| crystal | system | theory | remark | Zr 3d5/2 core ionization energy (relative to the vacuum level of the surface with no adsorbate, calibrated using one experimental peak) [eV] |
|---|---|---|---|---|
| clean m-ZrO2(-111) | surface Zr atom (bonded to 6 O, and to O of the adsorbate; 1.1 Å below the adsorbate-free surface's top heavy atom; one of 3 alike) beside reacted Ti(OiPr)4 (split into C9H21O3Ti (on O and Zr) and C3H7O (on Zr)), coverage 0.56 × 10¹⁴ cm⁻² | PBEsol ΔSCF on r²SCAN+rVV10 geometries | its lab check passed, but had no case like this; its calibration, in a metal, may not carry over; other products may be lower; less sure for a transition metal in a compound | 186.37 |